Calculated properties

HSE06 hybrid DFT gives Zr2Cu2Si2AsP (space group P4mm) a calculated energy band gap of 0.00 eV.
r2SCAN meta-GGA predicts that ordered Cs0.5Li0.5CuBr2 (space group I222) (-1% uniaxial strain along [100]) has a frequency of the lowest Γ-point optical mode (negative values denote imaginary frequencies) of 12.67 cm^-1, an average high-frequency dielectric constant of 3.019 and a n_avg (long-wavelength limit, mean over directions) of 1.738.
r2SCAN meta-GGA gives KZrPO5 (space group C2/c) (on the lattice of AgZrPO5) (remark: without LO-TO splitting) a highest Γ-point phonon frequency of 1098 cm^-1.
HSE06 hybrid DFT predicts that TiPdPtGa (space group F-43m) has a density of states within about 0.2 eV of the Fermi energy of 0.576 states/eV per atom and a mean Fermi velocity ⟨vF⟩ of 4.228 10⁵ m/s.
DFT (PBEsol) predicts that chalcopyrite silver gallium telluride (remark: without LO-TO splitting) has a highest Γ-point phonon frequency of 200 cm^-1.
DFT-LDA predicts that hafnium monosulfide (space group I41md) (-3% biaxial strain in the (001) plane) has a frequency of the lowest Γ-point optical mode (negative values denote imaginary frequencies) of 133.0 cm^-1.
PET-OMat-S (machine-learned potential) predicts that W8Al3C (space group P422) has a ΔHf of 0.28 eV/atom.
r2SCAN meta-GGA gives In5GaAs3P3 (space group P3m1) a crystallographic density Dx of 5.087 g/cm3, an avg. NN distance rNN of 2.545 angstrom, an a-axis lattice constant of 4.197 angstrom, a length of lattice vector c of 20.57 angstrom and a mean distance d_avg of the 4 nearest atoms from the P site of 2.563 angstrom.
DFT (PBEsol) predicts that Ba2LiAuAs2 (space group P-6m2) has a B0 of 49 GPa.
DFT-LDA predicts that VCo3Zn2 (space group P4/mmm) (remark: doubtful: it includes the strain energy of another functional's geometry) has a ΔHf of -0.20 eV/atom.
DFT (PBEsol) predicts that titanium orthosilicate (space group I-4m2) (remark: doubtful) has an average electron effective mass of 3.62 m0.
In experiments on unstrained CdS (P63mc), the band gap is 2.4 eV (bulk). HISS+SOC gives wurtzite cadmium sulphide (space group P63mc) (-2.25% uniaxial strain along [1-100], other dimensions held) a calculated energy band gap of 2.69 eV.